DFT results

formula; system; theory; remark; energy of the transition state relative to the neutral passivated site alone [eV]; energy of the final state relative to the neutral passivated site alone [eV]
undercoordinated As with two Ga neighbours and one As neighbour near the Al2O3/GaAs(001) interface with an As-terminated GaAs; 1.6 Å into the GaAs from interface 2, the lower As-terminated (001) face of GaAs against Al2O3, total charge 0, reaction: As-H → H in one of that atom's back bonds; HISS; "one path at one site in one model; the bonds that change differ from those named; not checked against measurements"; 1.04; -0.34